Computed values

Q: What does LDA give for a nanosheet of SnTiSe4 (C2/m, monoclinic) (2 layers)?
A: The work function φ is 6.03 eV.

Q: What does revPBE give for the LaLi4Rb (11-20) surface (P6/mmm, hexagonal) (7.8 Å film)?
A: The work function φ is 2.62 eV.